PBEsol+SOC gives orthorhombic CuPdPtCo2Si (space group Pmm2) (superlattice period 1 + 1) a theoretical bandgap of 0.00 eV.

rVV10 gives a two-dimensional structure of GeP (2L, θ = 0°, P aligned over a deeper P atom) a bilayer binding energy of 0.378 J/m2.